| Formula | Case | Method | Remark | Result |
|---|---|---|---|---|
| Al2O3 (amorphous, 7.2 surface OH per nm²) | F atom (bonded to Cl; one of 2 alike) of intact adsorbed ClF3, surface coverage 0.90 nm⁻² | r2SCAN+rVV10 | one small patch, and a learned potential made the glass; the surface is metastable, as it has a lower form; at best metastable, as a reacted form is lower | bond length d(F-Cl) 1.71 Å; height above the topmost non-hydrogen atom of the adsorbate-free surface 1.4 Å |
| HfO2 (amorphous, 6.7 surface OH per nm²) | F atom (bonded to Cl, and to Hf of the surface) of intact adsorbed ClF3, surface coverage 0.84 nm⁻² | r2SCAN+rVV10 | one small patch, and a learned potential made the glass; at best metastable, as a reacted form is lower | bond length d(F-Cl) 1.84 Å; F(adsorbate)-Hf(surface) bond distance 2.37 Å; height above the topmost non-hydrogen atom of the adsorbate-free surface -1.3 Å |
| hydroxylated monoclinic ZrO2(-111) surface (4.5 bridging OH/nm²) | F atom (in ClF; bonded to Cl) of reacted ClF3 (split into ClF (on O) and 2 × F (on Zr)), surface coverage 0.75 nm⁻² | r2SCAN+rVV10 | other products may be lower | bond length d(F-Cl) 1.88 Å; height above the topmost non-hydrogen atom of the adsorbate-free surface 2.8 Å |
| β-Si3N4(0001) with 6.0 NH2 and 6.0 NH per nm² | F atom (bonded to Cl; accepting an H bond from N; one of 3 alike) of intact adsorbed ClF3, coverage 0.67 per nm² | r2SCAN+rVV10 | at best metastable, as a reacted form is lower | bond length d(F-Cl) 1.84 Å; accepted H-bond length (H···acceptor, N donor) 2.19 Å; height above the topmost non-hydrogen atom of the adsorbate-free surface 1.6 Å |